Calculated properties

crystal & space group & case & functional & remark & result \\
\hline
Ir (iridium) & I4/mmm & substitutional rhenium (Re_Ir), 1 in every 36 substituted & vdW-DF-cx & doubtful: it includes the strain energy of another functional's geometry & ΔE_sub -0.71 eV \\
InPt4Sr & F-43m & aluminum replacing indium (Al_In), 1 in every 4 substituted & PET-OMat-S (machine-learned potential) & - & ΔE_sub 0.07 eV \\
Au4CaPd2(101) surface & I4/mmm & film thickness 12.7 Å & r²SCAN-L & doubtful & density of states within about 0.2 eV of the Fermi energy 0.307 states/eV per atom \\
CdCu2GeS3Se(010) surface & Cm & film thickness 7.8 Å & r²SCAN+rVV10 & - & E_vac − E_CBM 4.15 eV \\
AuCa8Pt5 & I-4 & - & DFT-PBEsol & - & density of states within about 0.4 eV of the Fermi energy 0.385 states/eV per atom \\
Ca2I6Pb & P-31m & two-dimensional crystal, 2-layer-thick film & HSE06+D3 & - & E_vac − E_CBM 2.78 eV \\
Hg5Te6Zn & P3m1 & silver replacing mercury (Ag_Hg) (site 3 of 5), 1 in every 15 substituted & PET-OMAD-S (machine-learned potential) & - & ΔE_sub 0.50 eV \\
GaPtRh6 & C2/m & neutral platinum antisite on the gallium site (Pt_Ga), pure-element reservoirs, 32-atom supercell & DFT-HSE06 & doubtful: it includes the strain energy of another functional's geometry & formation enthalpy 1.61 eV \\
PbC4O4 (lead squarate) & I4_1/amd & neutral carbon-site vacancy (V_C) (3-fold site), simulation box of 36 atoms & DFT-PBEsol & - & cell spin magnetic moment 2 μ_B; maximum atom-resolved spin moment 0.599 μ_B \\
MgH2OCl2 & Pnma & Se substituting for Cl (4-fold site), 12.5% Se & v2-sregTM & doubtful: the moment doesn't fit the electron count, so bands are partly filled on this k-mesh & cell spin magnetic moment 0.676 μ_B; maximum atom-resolved spin moment 0.374 μ_B \\
Cd4Hg2S5Se & P3m1 & bismuth replacing mercury (Bi_Hg) (next to 1 S and 3 Se), 1 in every 6 substituted & DFT (LDA) & doubtful & cell spin magnetic moment 0.149 μ_B; maximum atom-resolved spin moment 0.045 μ_B \\
LaSb2Ti(101) surface & P4/nmm & film thickness 11.9 Å & PET-MAD-S 1.6 (machine-learned potential) & - & γ_surf 0.93 J/m^2 \\
Ca2NF (calcium nitride fluoride) & Fd-3m & (001)-oriented surface, film thickness 7.4 Å & N12 & doubtful: it includes the strain energy of another functional's geometry & γ_surf 0.59 J/m^2 \\
ScIn2GaN4 & Cm & Cd substituting for Sc, 1 in 4 & r²SCAN+D3(BJ) & - & ΔE_sub 6.19 eV \\
CuInO4Si & Imma & aluminum replacing silicon (Al_Si), 1 in every 6 substituted & DFT-PBEsol & - & cell spin magnetic moment 0.927 μ_B; maximum atom-resolved spin moment 0.195 μ_B \\
MgAgBi & P4/nmm & (001) surface, 6.9 Å film & DFT-PBEsol & doubtful & work function Φ 3.63 eV \\